a 3-atom W cluster on bare hexagonal La2O3(0001) (unreacted with the surface) was studied in DFT (PBEsol) (remark: the same calculation in r2SCAN+rVV10 missed its lab check), where its E(heaped or upright) − E(flat-lying) equals 1.78 eV. Mg_4 cluster on the clean ZrN(100) surface (adsorbed without reacting with the surface) was studied in r2SCAN+rVV10 (remark: this method missed its lab check; the program warned about an electronic state), where its E(heaped or upright) − E(flat-lying) equals 1.76 eV. Mg_4/θ-TaN(0001) with 1 ML NH occupying the next N sites (adsorbed without reacting with the surface) was studied in RPBE (remark: the same calculation in r2SCAN+rVV10 missed its lab check; rests on an intact structure that is metastable against reacting with the surface; an idealized termination), where its E(heaped or upright) − E(flat-lying) equals -0.42 eV. Ta_3 cluster on monolayer MoTe2 (adsorbed without reacting with the surface) was studied in r2SCAN+rVV10 (remark: this method missed its lab check; rests on an intact structure that is metastable against reacting with the surface; the program warned about an electronic state), where its E(heaped or upright) − E(flat-lying) equals 0.99 eV. Within DFT (PBEsol), a 2-atom Bi cluster on bare β-Si3N4(0001) (unreacted with the surface) (remark: the same calculation in r2SCAN+rVV10 missed its lab check; the surface is metastable, as it has a lower form) is found to have an E(heaped or upright) − E(flat-lying) of 3.16 eV.